Crystal & System & Functional & Remark & Result \\
\hline
O vacancy with added SH near the a-HfO$_2$/a-In$_2$O$_3$ interface & 0.6 Å deep in a-In$_2$O$_3$, measured from interface 1 & r²SCAN & one site in one model; a metastable level in HSE06; the glass itself may hold the carrier; the passivant doesn't stay bonded at the defect; includes a wider rearrangement of the stack; its depth differs with its charge; the same calculation in HSE06 missed its lab check & (+5/+4) charge transition level above the VBM of amorphous In$_2$O$_3$ 1.05 eV \\
In$_2$O$_3$ with an amorphous structure & In atom (bonded to 6 O; 2.94 Å from the defect) at interstitial H (charge -1; as a hydroxyl; nearest metals In at 2.5 Å, In at 2.6 Å, In at 2.8 Å, In at 2.9 Å and In at 3.3 Å) & r²SCAN & such values missed their lab check, which had only other elements; a learned potential made the glass; it may ionize in a larger cell; metals trap two of the electrons, and in HSE06 such forms are almost never as stable as charge +1; the sign means little, as η is near 1 & ¹¹⁵In quadrupole coupling C_Q (eQV_zz/h) 189 MHz; asymmetry parameter η of the electric field gradient tensor 0.99 \\
ferroelectric SBT & interstitial B & r²SCAN & - & net atomic charge of B from Bader analysis, defect charge state +3 2.39 e; net atomic charge of B from Bader analysis, defect charge state +1 1.85 e \\
adsorbate-free wurtzite-type ZnO(10$\bar{1}$0) & O atom (bonded to H and C, and to Zn of the surface; donating an H bond to O) of intact adsorbed MeOH, at a coverage of 0.75/nm² & r2SCAN+rVV10 & - & O-H bond distance 1.02 angstrom; O-C bond distance 1.44 angstrom; interatomic distance of the O-Zn bond (adsorbate to substrate) 2.03 angstrom; H···O hydrogen-bond length (as donor) 1.57 angstrom; z coordinate relative to the highest non-hydrogen atom of the slab without adsorbate 1.6 angstrom \\
reaction TiCp2* + H* → Ti(Cp)* + CpH* on Si-terminated TiSi(210) (axes b < c < a) & - & rev-vdW-DF2 & this method missed its lab check; the surface itself rearranges; the path may rise further; a lower minimum lies just before the saddle; only an estimate, as no saddle converged & barrier height from the separately adsorbed reactants 1.44 eV \\
amorphous Ta$_{40}$W$_{35}$Si$_{25}$ with one W atom replaced by Ga & mean of the per-site values & r²SCAN & not checked against measurements; a learned potential made the glass; only 2 sites gave a value & ΔE$_{sub}$, reference: bulk Ga, bulk W 0.09 eV \\
Ga vacancy plus 3 H near the interface of Al$_2$O$_3$ on GaN(0001) & at a depth of 0.8 Å in GaN, measured from interface 1 between its Ga face (0001) and Al$_2$O$_3$ & r²SCAN & one site in one model; one charge is only metastable; includes a wider rearrangement of the stack; the same calculation in HSE06 missed its lab check & E$_t$ − E$_v$ (+2/+1), GaN -1.31 eV \\
near-interface oxygen vacancy in a-La$_2$O$_3$/a-SiO$_2$ & 6.1 Å into a-La$_2$O$_3$ from interface 1, 4 La neighbors, E$_F$ = E$_{VBM}$(a-La$_2$O$_3$), O$_2$ molecule reference & HISS & one site in one model; includes a wider rearrangement of the stack; not converged with the cell's size; not checked against measurements & E$_f$ (q = +1) 1.84 eV \\